DFT results

[DFT-r2SCAN] AlAs (F-43m) with C on 3.12% of the Al sites (6.8×10²⁰ cm⁻³), periodic array of neutral dopants, at the undoped r2SCAN lattice, no spin-orbit coupling (remark: not checked against measurements): C contribution to the conduction band minimum = 4.8 %, difference in conduction band edge energy between spin channels (minority minus majority) = 0.023 eV
[HSE06 on r2SCAN geometries] cubic BN (F-43m) doped with C on 1.56% of the B sites (1.3×10²¹ cm⁻³), periodic array of neutral dopants, at the undoped r2SCAN lattice, site symmetry 3m, no spin-orbit coupling (remark: not checked against measurements): C contribution to the conduction band minimum = 4.7 %, difference in conduction band edge energy between spin channels (minority minus majority) = -0.151 eV